Calculated properties

| crystal | symmetry | system | theory | remark | result |
|---|---|---|---|---|---|
| monoclinic HfO2 | P21/c | Al on Hf's site next to Al on Hf's site, net spin 1 μB at charge -1 and 0 μB at charge -2, in a metastable form at charge -1 | HISS | one charge is never the lowest (negative U); the host also self-traps holes; such barriers missed their lab check, and real ones can be far lower | Marcus barrier for hole capture in charge state -2 0.01 eV |
| diamond (C) | - | substitutional S atom (S_C), total magnetic moment 1 μB for q = +1 and 0 μB for q = 0 | HISS | other motions may carry the capture; such barriers missed their lab check, and real ones can be far lower | non-radiative electron-capture barrier by Marcus theory, starting from charge state +1 0.47 eV |
| 4H-SiC | P6_3mc, #186 | vacancy–Al defect pair (V_C–Al_Si), on the hexagonal site of C and the quasi-cubic site of Si, magnetic moment 0 μB at charge +1 and 1 μB at charge 0, metastable configuration at charge +1 | HISS | such barriers missed their lab check, and real ones can be far lower | non-radiative electron-capture barrier by Marcus theory, starting from charge state +1 0.40 eV; classical hole-capture energy barrier from the crossing of the configuration-coordinate curves, initial charge 0 1.60 eV; Marcus barrier for hole capture in charge state 0 1.60 eV |
| monoclinic ZrO2 | P2_1/c, #14 | native O interstitial (O_i), total magnetic moment 1 μB for q = +1 and 0 μB for q = 0 | HISS | one charge is never the lowest (negative U); one vibration describes it poorly; such barriers missed their lab check, and real ones can be far lower | non-radiative electron-capture barrier by Marcus theory, starting from charge state +1 1.28 eV |
| Si-I | - | Si–Sb defect pair (Si_i–Sb_Si), net spin moment of 0 μB for the +1 charge state and 1 μB for the 0, metastable (not ground-state) structure at +1 and 0 | HISS | such barriers missed their lab check, and real ones can be far lower | non-radiative electron-capture barrier by Marcus theory, starting from charge state +1 0.15 eV |
| α-GaN | - | vacancy–S defect pair (V_Ga–S_N), μ_tot(q = +1) = 3 μB, μ_tot(q = 0) = 2 μB, q = 0 in a metastable atomic configuration | HISS | the spin is unsure; such barriers missed their lab check, and real ones can be far lower | non-radiative electron-capture barrier by Marcus theory, starting from charge state +1 1.08 eV; classical hole-capture energy barrier from the crossing of the configuration-coordinate curves, initial charge 0 0.35 eV; Marcus barrier for hole capture in charge state 0 0.29 eV |
| HfZrO4 | Pc | Rh on Hf's site, net spin 0 μB at charge -1 and 1 μB at charge -2 | DD-r2SCAN | a lower electronic state was found; such barriers missed their lab check, and real ones can be far lower | non-radiative electron-capture barrier by Marcus theory, starting from charge state -1 0.17 eV |
| tetragonal GeO2 | - | Cu substitutional on Ge (Cu_Ge), total magnetic moment 3 μB for q = 0 and 2 μB for q = -1 | HSE06 | from an extrapolated curve; such barriers missed their lab check, and real ones can be far lower | non-radiative electron-capture barrier by Marcus theory, starting from charge state 0 1.39 eV; classical hole-capture energy barrier from the crossing of the configuration-coordinate curves, initial charge -1 0.10 eV; Marcus barrier for hole capture in charge state -1 0.11 eV |
| bixbyite In2O3 | Ia-3, #206 | vacancy–Sn defect pair (V_In–Sn_In), on In bonded to 6 O at 2.18 Å on average and In bonded to 6 O at 2.19 Å on average, magnetization 1 μB per cell at charge -1 and 0 μB per cell at charge -2, not the lowest-energy form at charge -2 | HSE06 | one charge is never the lowest (negative U); the host also self-traps holes; such barriers missed their lab check, and real ones can be far lower | Marcus barrier for hole capture in charge state -2 0.10 eV |
| HfSiO4 | I41/amd | Si on Hf's site, net spin 0 μB at charge 0 and 1 μB at charge -1 | HSE06 | such barriers missed their lab check, and real ones can be far lower | non-radiative electron-capture barrier by Marcus theory, starting from charge state 0 0.00 eV |
| zinc blende GaP | - | native P interstitial (P_i), μ_tot(q = +1) = 0 μB, μ_tot(q = 0) = 1 μB, q = 0 in a metastable atomic configuration | HSE06 | other motions may carry the capture; the carrier changes its orbital on the way; such barriers missed their lab check, and real ones can be far lower | non-radiative electron-capture barrier by Marcus theory, starting from charge state +1 0.02 eV |
| bixbyite Y2O3 | - | Bi substitutional on Y (Bi_Y), on Y bonded to 6 O at 2.28 Å on average, magnetization 1 μB per cell at charge -1 and 0 μB per cell at charge -2, not the lowest-energy form at charge -2 | r2SCAN | one charge is never the lowest (negative U); the host also self-traps holes; such barriers missed their lab check, and real ones can be far lower | Marcus barrier for hole capture in charge state -2 1.57 eV |
| sapphire (Al2O3) | - | Ge substitutional on Al (Ge_Al), total magnetic moment 0 μB for q = +1 and 1 μB for q = 0 | DD-r2SCAN | one charge is never the lowest (negative U); such barriers missed their lab check, and real ones can be far lower | non-radiative electron-capture barrier by Marcus theory, starting from charge state +1 0.05 eV |
| tetragonal SrTiO3 | I4/mcm, #140 | Au substitutional on Ti (Au_Ti), total magnetic moment 0 μB for q = +1 and 1 μB for q = 0 | HSE06 | one charge is never the lowest (negative U); the carrier changes its orbital on the way; depends on the cell's size; may include a distortion of the host itself; such barriers missed their lab check, and real ones can be far lower | non-radiative electron-capture barrier by Marcus theory, starting from charge state +1 0.00 eV; classical hole-capture energy barrier from the crossing of the configuration-coordinate curves, initial charge 0 0.08 eV; Marcus barrier for hole capture in charge state 0 0.06 eV |
| zinc blende GaAs | F-43m, #216 | vacancy–O defect pair (V_Ga–O_As), total magnetic moment 1 μB for q = -1 and 0 μB for q = -2 | HISS | such barriers missed their lab check, and real ones can be far lower | non-radiative electron-capture barrier by Marcus theory, starting from charge state -1 0.43 eV; Marcus barrier for hole capture in charge state -2 0.13 eV |